DFT results

According to DFT (PBEsol), monoclinic LiSbSe2 (#8) (remark: doubtful: it includes the strain energy of another functional's geometry) has a formation enthalpy of -0.62 eV atom⁻¹.
According to DFT (LDA), Pb substituting for Ga (site 2 of 3) in Ga6AsN5 (P31m) (1 in 18) has a maximum local spin moment of 0.117 μB.